First-principles data

Task: estimate the r²SCAN + spin-orbit coupling result for Co5Ni (space group Cm).
Answer: m_orb(Ni) for M ∥ [1 0 −0.22] 0.046 μB and Ni orbital moment for magnetization along [104] 0.047 μB

Q: What does r²SCAN + spin-orbit coupling give for Ni2Rh2Ir (space group R-3m)?
A: The local orbital moment on Rh for spin quantisation along the c axis is 0.015 μB and the m_orb(Rh) for M ∥ a is 0.021 μB.

Q: What does r²SCAN + spin-orbit coupling give for Rb2MnBr4 (space group I4/mmm)?
A: The Mn orbital moment for magnetization along [110] is 0.014 μB and the Mn orbital moment for magnetization along [1 −1 0] is 0.014 μB.

Task: estimate the r²SCAN + spin-orbit coupling result for SrCuMnS3 (space group P2_1/m).
Answer: m_orb(Cu) for M ∥ [1 0 0.35] 0.017 μB, m_orb(Mn) for M ∥ [1 0 0.35] -0.005 μB and orbital moment μL of Mn for b-axis magnetisation 0.005 μB